First-principles data

[r2SCAN ΔSCF on r2SCAN+rVV10 geometries] Si0.5Ge0.5(100) slab with one Si-bound OH and one Ge-bound H per dimer, alternating between the two sides of the row, Cl atom (in Cl3Ti; bonded to Ti; accepting an H bond from O; one of 3 alike) of the adsorbed product of the step O-H* + TiCl4 → O-TiCl3* + HCl, adsorbed at a surface density of 0.82 × 10¹⁴ per cm² (remark: its lab check passed, but had no case like this; one random arrangement of the alloy; the product may have lower forms; less sure, as electrons probably drifted into a level that the hole pulls down): binding energy E_b of the chlorine 2p3/2 level with respect to the vacuum level of the surface without adsorbates (calibrated to one measured line) = 203.86 eV
[r2SCAN meta-GGA] amorphous Ga2O3, Ga atom (bonded to 4 O; to 5 O without the defect; 2.22 Å from the defect) at an O vacancy holding one H (charge +1; as H on metal; the missing O was bonded to 3 Ga; nearest metals Ga at 1.9 Å, Ga at 2.2 Å, Ga at 2.6 Å, Ga at 2.7 Å and Ga at 2.9 Å) (remark: such values missed their lab check; a learned potential made the glass): ⁷¹Ga quadrupolar coupling constant C_Q = 28.4 MHz, asymmetry parameter of the nuclear quadrupole interaction = 0.22
[HSE06 at r2SCAN's lattice] magnesia (MgO), boron–boron defect pair (B_Mg–B_Mg), charge +2, Ci symmetry, local vibrational mode: the 2nd highest of 8, shared by the defect's B and B (remark: its lab check passed, but had no case like this): ω_harm = 1242 cm^-1
[HSE06 hybrid DFT] zircon-type ZrSiO4, vacancy–nitrogen defect pair (V_O–N_O), charge 0, spin 1/2, about Cs symmetry, nucleus: Zr with 6 O at 2.07 to 2.27 Å and 1 N at 2.12 Å, 3.06 Å from the atom with the most spin (remark: this charge is never the stable one): N_f↑ − N_f↓ in the atom's PAW sphere = 0.001 electrons
[r2SCAN+rVV10//rev-vdW-DF2] the reaction (CH3)2NNH2* → CH3N(CH2)NH2* + H* on Mo(110) precovered with 1.7 PhEt per nm², 1.75 nm² cell, PhEt: ethylbenzene (remark: the same calculation in rev-vdW-DF2 missed its lab check on clean surfaces' barriers; the search may have missed a lower arrangement of the layer; the clean surface's cell may differ in width): transition-state destabilization relative to the clean surface, both energies referenced to the gas (positive = less stable) = 0.37 eV
[r2SCAN with semicore states] amorphous In-Zn oxide (In:Zn = 2:1), O atom (bonded to 1 In and 3 Zn at 1.95 to 2.18 Å), defect-free, quenched sample 4 (remark: such values missed their lab check; a learned potential made the glass): ¹⁷O quadrupole coupling C_Q (eQV_zz/h) = 2.95 MHz
[DD-PBE0 on HSE06 geometries] hexagonal boron nitride, nitrogen–nitrogen defect pair (N_B–N_B), q = -1, S = 1/2, approximately C1 symmetry, experimental lattice (remark: a lower, rearranged state exists): sum of B atomic spin populations = 0.13 electrons, sum of N atomic spin populations = 0.87 electrons
[HSE06 hybrid DFT] monoclinic hafnia (space group P21/c, no. 14), selenium dopant on an oxygen site (Se_O), charge -1, spin 1/2, on the O site with 3 Hf at a mean 2.08 Å, about C1 symmetry, nucleus: Hf with 7 O at 2.04 to 2.26 Å, 6.71 Å from the atom with the most spin (remark: hardly checked against measurements for such a metal; the orbital term is left out, and may be large; the isotropic part lacks core polarization): ¹⁷⁷Hf isotropic hyperfine parameter a_iso = 7.03 MHz, ¹⁷⁷Hf anisotropic hyperfine parameter b (A∥ = a + 2b) = 0.07 MHz
[r2SCAN meta-GGA] P-4m2 Si3Ge with 2.5×10²⁰ Ga atoms/cm³ occupying 0.694% of the Si positions, ordered alloy, periodic array of neutral dopants, site beside 2 Si and 2 Ge, at the undoped r2SCAN lattice, a competing form, moved to the site beside 4 Si, site symmetry -42m (remark: not checked against measurements): ΔE vs. the preferred mm2-site-symmetry configuration = 0.12 eV, ⟨d_NN⟩ around Ga = 2.383 Å, off-centre displacement of gallium = 0.00 Å
[HSE06 on r2SCAN geometries] InN (P63mc) with C on 2.78% of the In sites (8.9×10²⁰ cm⁻³), periodic array of neutral dopants, at the undoped r2SCAN lattice, site symmetry m, no spin-orbit coupling (remark: not checked against measurements): ΔE on doping of the lowest split VBM level = -0.144 eV, spectral weight carried by the lowest component of the split valence band maximum = 23 %, shift of the second-lowest VBM sublevel (doped − undoped) = -0.056 eV, spectral weight w of the second-lowest-lying state split from the VB edge = 7 %, doping-induced shift of the third-lowest split valence band edge level = 0.015 eV, spectral weight of the third-lowest level into which the valence band edge splits = 42 %
[r2SCAN meta-GGA] amorphous GaZnO_x (Ga/Zn = 1/2), Ga atom (bonded to 4 O; 3.41 Å from the defect) at an O vacancy (charge 0; the missing O was bonded to 1 Ga and 2 Zn; nearest metals Zn at 1.3 Å, Ga at 1.6 Å, Zn at 2.2 Å, Zn at 3.4 Å and Ga at 3.4 Å) (remark: not checked against measurements; a learned potential made the glass; with the core hole its sign may differ): ΔE_B(Ga 1s, initial state) with respect to the pristine-film Ga average = -0.49 eV, initial-state Ga 1s core-level shift (CLS) from the same atom's binding energy in the pristine structure = -0.30 eV
[RPBE on rescaled r2SCAN geometries] titanium diboride (TiB2) (space group P6/mmm, no. 191), N bound to the B vacancy, N coordinated by 3 B, vacancy formation energy included, N from NH3 releasing H2, removed B referenced to elemental B (remark: not checked against measurements): energy of solution ΔE_sol (ZPE not included) = 4.08 eV, ZPE-corrected solution energy (ZPE from r2SCAN) = 3.66 eV